Simulation summary

We ran DFT-PBEsol on a neutral N-on-C antisite defect in Ti3CN2 (Immm, orthorhombic) (supercell of 30 atoms) and found that its density of states within about 0.4 eV of the Fermi level is 0.349 states/eV per atom.

We ran DFT (r2SCAN) on Zn3SeTe2 (P3m1, trigonal) and found that its mean electron mass is 0.13 electron masses.